Simulation summary

According to r²SCAN on HSE06 geometries, Hf on Al's site next to a vacancy of Al in theta-Al2O3 in C2/m (charge +1, spin 3/2, on the Al site with 4 O at a mean 1.77 Å and the Al site with 4 O at a mean 1.77 Å, about Cs symmetry) (remark: the ground state is unsure) has a N↑ − N↓ summed over all Al atoms of -0.04 electrons, a N↑ − N↓ summed over all Hf atoms of -0.01 electrons and a N↑ − N↓ summed over all O atoms of 3.05 electrons.